- zincblende aluminum antimonide, interstitial silicon atom, defect charge +2, carrier-phonon scattering not included: PBEsol (partly with r2SCAN force constants) + T-matrix and Boltzmann transport (remark: the same calculation in r2SCAN missed its lab check on dopants that give free carriers; the defect's scattering is probably a little low) defect concentration for a 10% reduction in lattice thermal conductivity at room temperature 9.6e+18 per cm³, defect concentration for a 50% reduction in lattice thermal conductivity at room temperature 1.6e+20 per cm³